Simulation summary

| Formula | Space group | Theory | Result |
|---|---|---|---|
| Sr<sub>3</sub>IrIn<sub>3</sub>Ge<sub>2</sub> | P-62m | r²SCAN | field gradient Vzz (Sr) -1.73 ×10²¹ V/m²; field gradient's asymmetry (Sr) 0.94; quadrupole coupling size (Sr) 12.8 MHz; highest NQR line (Sr) 1.96 MHz; field gradient Vzz (In) -10.2 ×10²¹ V/m²; field gradient's asymmetry (In) 0.37 |
| LaAuIn<sub>3</sub> | I4mm | r²SCAN | field gradient Vzz (La) 7.38 ×10²¹ V/m²; field gradient's asymmetry (La) 0.00; quadrupole coupling size (La) 36.8 MHz; highest NQR line (La) 7.88 MHz |
| La<sub>3</sub>Cu<sub>2</sub>Sn<sub>4</sub> | C2/m | r²SCAN | field gradient Vzz (Cu) 1.16 ×10²¹ V/m²; field gradient's asymmetry (Cu) 0.05; quadrupole coupling size (Cu) 6.15 MHz; highest NQR line (Cu) 3.08 MHz |
| La<sub>6</sub>CoRuIn<sub>2</sub> | Fm-3m | r²SCAN | field gradient Vzz (In) 0.00 ×10²¹ V/m² |